Computed values

crystal; space group; system; functional; result; experiment
cubic AlSb(1 1 0) surface; F-43m; 8.8-Å-thick slab; PW91; computed bandgap energy 0.9 eV; bulk AlSb (F-43m): band gap 1.63 eV (300 K)
monoclinic CoC2N2S2; C2/m; -; r2SCAN+rVV10; net magnetization 0.1 μB/atom; -